According to MACE-MPA-0 (machine-learned potential), Cu2CoPtAl4 in Cmmm, orthorhombic (remark: doubtful: it relaxed to a cell whose proportions differ from the given one's by over 8%; without LO-TO splitting) has an ω_max(Γ) of 334 cm⁻¹.

According to PET-OMat-S (machine-learned potential), ordered MgS0.6Se0.4 in R3m, rhombohedral (remark: without LO-TO splitting) has an ω_max(Γ) of 385 cm⁻¹.

According to SevenNet-0 (machine-learned potential), TaFe2 in Fd-3m, cubic (remark: without LO-TO splitting) has an ω_max(Γ) of 269 cm⁻¹.

At the PBE level, a sheet of InSbSeTe2 (remark: without LO-TO splitting) shows an ω_max(Γ) of 176 cm⁻¹.